First-principles data

Calculations on a neutral V_{Pt} center (site 2 of 3) in Pt5Zn4Zr in P4/mmm (40-site supercell, all Δμ = 0 relative to the elemental phases) with PET-OMat-S (machine-learned potential) yield a defect formation energy of 2.08 eV.
Calculations on an In_{Ni} center in GeNi2O4 in Fd-3m (on 1 of 8 sublattice sites) with DFT-HSE06 (remark: doubtful: it includes the strain energy of another functional's geometry) yield a substitution energy of 2.61 eV.
Calculations on Sn substituting for Al (site 2 of 2) in InAlO3 in R3 (1 in 8) with DFT-PBEsol yield a lattice constant a of 5.153 Å, a lattice constant c of 14.94 Å, a mean distance from the doped site to its 6 nearest neighbours of 2.103 Å and a change in volume per atom of 2.437 %.
Calculations on CdZn3SeS2Te in Imm2 with DFT-r2SCAN yield a hole mass (harmonic mean over directions) of 0.323 m_e and an energy of mixing from CdZn3Se3Te and CdZn3S3Te in the Imm2 structure of 0.337 meV/atom.
With DFT-r2SCAN, we obtain for B2 InLa a density of states within about 0.4 eV of the Fermi level of 0.603 states/eV per atom.
With DFT-PBEsol, we obtain for Te substituting for P in InGa3PAs3 in P3m1 (1 in 4) (remark: doubtful) a substitution energy of 0.52 eV.
With PBEsol+D3(BJ), we obtain for a neutral V_{As} center (site 1 of 4) in As2GaIn in R3 (32-site supercell, all Δμ = 0 relative to the elemental phases) (remark: doubtful: it includes the strain energy of another functional's geometry) a defect formation energy of 2.78 eV.
Calculations on the (001) surface of Y2Hf2N3 in C2/m (10.9 Å film) with DFT-HSE06 yield a work function of 3.71 eV.
With DFT-HSE06, we obtain for the (111) surface of AuCu3-type YTl3 in Pm-3m (10.8 Å film) (remark: doubtful) a density of states within about 0.2 eV of the Fermi level of 0.495 states/eV per atom.
With MS-PBEl, we obtain for a neutral Al vacancy (site 3 of 6) in RuCu3Al6 in P3m1 (30-atom cell) a density of states within about 0.4 eV of the Fermi level of 0.298 states/eV per atom.
With BEEF-vdW, we obtain for a neutral V_{Mn} center (next to 2 Fe and 10 Mn) in FeMn7 in Fm-3m (32-atom host supercell) a density of states within about 0.4 eV of the Fermi level of 1.570 states/eV per atom, a spin polarisation near the Fermi level of 1.32 % and a largest spin moment on one atom of 0.231 μB.
Calculations on P substituting for O (site 2 of 3) in CsLi2H3O3 in P21/m (16.7% P) with GW (G₀W₀@r2SCAN) (remark: doubtful) yield a computed widest gap near the Fermi level of 2.837 eV.
With DFT-PBEsol, we obtain for the (100) surface of Ni3Al in Pmmn (6.1 Å film) a density of states within about 0.2 eV of the Fermi level of 1.522 states/eV per atom.
Calculations on a Ti_{Sc} center (4-fold site) in CaMgO8Sc4 in R3m (on 1 of 16 sublattice sites) with PBEsol+SOC yield a net spin moment of the cell of 0.998 μB, a largest spin moment on one atom of 0.676 μB and a largest orbital moment on one atom, in size of 0.019 μB.
Calculations on the (111) surface of L12 TaRh3 in Pm-3m (4.4 Å film) with optB88-vdW yield a density of states within about 0.2 eV of the Fermi level of 1.087 states/eV per atom.
Calculations on MoP4TaW2 in P-6m2 with r2SCAN+SOC (remark: doubtful: it includes the strain energy of another functional's geometry) yield an energy of formation of -0.62 eV/atom.
Calculations on CoCu2Ru in P4/mmm with DFT-r2SCAN yield a density of states within about 0.2 eV of the Fermi level of 0.661 states/eV per atom, a mean Fermi velocity of 3.830 10⁵ m/s, a spin polarisation near the Fermi level of 7.99 % and a largest spin moment on one atom of 2.028 μB.
Calculations on a CaCuIn(10-10) slab in P-62m (t_film = 12.7 Å) with r2SCAN+SOC (remark: doubtful: it includes the strain energy of another functional's geometry) yield a surface energy of 0.95 J/m2.
Calculations on a neutral V_{Se} center in Pd3Se in P1 (32-atom cell, Se-rich growth conditions) with DFT-PBEsol yield a defect formation energy of 1.49 eV.
With HISS, we obtain for a Ca6OSn2(10-10) slab in P-3m1 (t_film = 11.9 Å) an electron affinity of 3.17 eV.
Calculations on BiSbSe2Te in P21/m with LAK (remark: doubtful: it includes the strain energy of another functional's geometry) yield an energy of formation of -0.15 eV/atom.
With DFT-r2SCAN, we obtain for a L12 Pd3Ti(311) slab in Pm-3m (t_film = 3.5 Å) a work function of 4.36 eV.
Calculations on LaCuNiGe2 in P4/nmm with vdW-DF2 yield a density of states within about 0.2 eV of the Fermi level of 0.460 states/eV per atom.
Calculations on a neutral V_{Pd} center (site 2 of 5) in AuNbPd14 in P4/mmm (32-atom host supercell) with DFT-PBEsol yield a density of states within about 0.4 eV of the Fermi level of 1.125 states/eV per atom.